Simulation summary

According to B3LYP-D4/C-PCM with 12 explicit outer waters, aqueous [RuO2(C2O4)(H2O)] (trigonal bipyramidal, triplet, ligand bound by 2 carboxyl O; ligand, in any protonation state: oxalate) has a mean bond length from Ru to the ligand's carboxyl O of 1.990 Å, a mean bond length from Ru to oxo of 1.700 Å, a mean bond length from Ru to water of 2.031 Å, a number of hydrogen bonds donated to the outer waters of 2 and a number of hydrogen bonds accepted from the outer waters of 2.